{"compound": "delafossite copper scandium oxide", "space_group": "R3̄m", "system": "Mg at the Cu position (Mg_Cu)", "method": "hybrid DFT (HSE06)", "transition level above valence band (+1/0) [eV]": 2.59, "transition level below conduction band (+1/0) [eV]": 1.01, "transition level above valence band (0/-1) [eV]": 3.01, "transition level below conduction band (0/-1) [eV]": 0.59}
{"compound": "TlLuTe₂", "space_group": "R3̄m", "system": "Mg at the Lu position (Mg_Lu)", "method": "r2SCAN+rVV10 with HSE06 band edges", "remark": "Its formation energy is below zero at every Fermi level, so either the crystal takes up this defect in bulk, or a competing phase that would limit it isn't listed", "transition level above valence band (0/-1) [eV]": 0.01, "transition level below conduction band (0/-1) [eV]": 0.95}
{"compound": "K₂LiAlP₂", "space_group": "Ibam", "system": "P vacancy defect (v_P)", "method": "DD-RSH-CAM", "remark": "further charges may be stable", "transition level above valence band (+3/+2) [eV]": 0.13, "transition level below conduction band (+3/+2) [eV]": 2.99, "transition level above valence band (+2/+1) [eV]": 0.61, "transition level below conduction band (+2/+1) [eV]": 2.50, "transition level above valence band (+1/0) [eV]": 2.08, "transition level below conduction band (+1/0) [eV]": 1.03}
{"compound": "bodieite (Bi₂(SO₄)(TeO₃)₂)", "system": "Cl at the O position (Cl_O), site 8f at 0.2 0.27 0.62", "method": "hybrid DFT (HSE06)", "remark": "further charges may be stable", "transition level above valence band (+1/0) [eV]": 3.14, "transition level below conduction band (+1/0) [eV]": 1.80, "transition level above valence band (0/-1) [eV]": 3.38, "transition level below conduction band (0/-1) [eV]": 1.56}